Computed values

| Crystal | Space group | Functional | Result |
|---|---|---|---|
| La2ZnGe6 | #38 | r2SCAN | rms Fermi velocity 6.19 10⁵ m/s; intermediate-to-minimum plasma frequency ratio 2.0 |
| AlTi4N3 | #194 | r2SCAN | rms Fermi velocity 2.99 10⁵ m/s; intermediate-to-minimum plasma frequency ratio 1.0 |
| ThWB2 | #62 | r2SCAN | rms Fermi velocity 2.36 10⁵ m/s |
| GaTi4N3 | P63/mmc | r2SCAN | rms Fermi velocity 2.88 10⁵ m/s |
| Nb11Pt5 | #121 | r2SCAN | rms Fermi velocity 1.71 10⁵ m/s |
| TaNb2InC2 | #160 | r2SCAN | rms Fermi velocity 3.34 10⁵ m/s |
| CsPb7 | R-3m | r2SCAN | rms Fermi velocity 5.64 10⁵ m/s; intermediate-to-minimum plasma frequency ratio 5.0 |
| BeTa2Se2 | P-3m1 | r2SCAN | rms Fermi velocity 4.57 10⁵ m/s; average in-plane plasma frequency (r2SCAN) 3.25 eV |
| CaCu5-type ThNi5 | - | r2SCAN | rms Fermi velocity 3.00 10⁵ m/s; majority-spin plasma frequency squared minus minority-spin plasma frequency squared 1.3 eV² |
| Zr3AlN | Cmcm | r2SCAN | rms Fermi velocity 4.23 10⁵ m/s |
| Fe2CuGe | P4/mmm | r2SCAN | rms Fermi velocity 3.63 10⁵ m/s; majority-spin plasma frequency squared minus minority-spin plasma frequency squared 0.0 eV² |
| Lu2Y2ThIn3 | Cmcm | r2SCAN | rms Fermi velocity 2.08 10⁵ m/s |
| Li2SnSb | #225 | r2SCAN | rms Fermi velocity 14.06 10⁵ m/s |
| ThZrCo2Ge4 | Immm | r2SCAN | rms Fermi velocity 3.31 10⁵ m/s; maximum-to-minimum plasma frequency ratio 1.50 |
| PdTe | R-3m | r2SCAN | rms Fermi velocity 8.52 10⁵ m/s; average in-plane plasma frequency (r2SCAN) 6.95 eV |
| Mn3Pd3Si2As | P-62m | r2SCAN | rms Fermi velocity 4.69 10⁵ m/s; majority-spin plasma frequency squared minus minority-spin plasma frequency squared 8.0 eV² |
| TiTa2S6 | P-31m | r2SCAN | rms Fermi velocity 5.40 10⁵ m/s; average in-plane plasma frequency (r2SCAN) 4.79 eV |
| Y3Ni2Ge3 | #63 | r2SCAN | rms Fermi velocity 4.16 10⁵ m/s |
| Lu3Ni4Ir2B3 | #21 | r2SCAN | rms Fermi velocity 2.53 10⁵ m/s |
| WFeP | #62 | r2SCAN | rms Fermi velocity 1.66 10⁵ m/s |
| CaNi2As2 | I4/mmm | r2SCAN | rms Fermi velocity 5.71 10⁵ m/s |
| PdCuAl2 | #225 | r2SCAN | rms Fermi velocity 12.33 10⁵ m/s |
| L12 MnPt3 | - | r2SCAN | rms Fermi velocity 5.38 10⁵ m/s; majority-spin plasma frequency squared minus minority-spin plasma frequency squared 8.5 eV² |
| Sc7Zr3Si6 | #189 | r2SCAN | rms Fermi velocity 1.66 10⁵ m/s |
| tetragonal Nb5Ge3 | - | r2SCAN | rms Fermi velocity 3.29 10⁵ m/s |
| Ca2Pt3Si | #166 | r2SCAN | rms Fermi velocity 6.17 10⁵ m/s |
| hP16-WB3 | - | r2SCAN | rms Fermi velocity 6.79 10⁵ m/s |
| Mn2Cu4GaAl | #166 | r2SCAN | rms Fermi velocity 8.74 10⁵ m/s; majority-spin plasma frequency squared minus minority-spin plasma frequency squared 25.3 eV² |
| KLuZn2Ge2 | #164 | r2SCAN | rms Fermi velocity 4.62 10⁵ m/s; intermediate-to-minimum plasma frequency ratio 4.8 |
| Ca2Y3Ge3 | #193 | r2SCAN | rms Fermi velocity 3.12 10⁵ m/s |
| MnPd3N | #221 | r2SCAN | rms Fermi velocity 4.00 10⁵ m/s; majority-spin plasma frequency squared minus minority-spin plasma frequency squared 0.0 eV² |
| NaMnCdGe2 | #11 | r2SCAN | rms Fermi velocity 4.85 10⁵ m/s |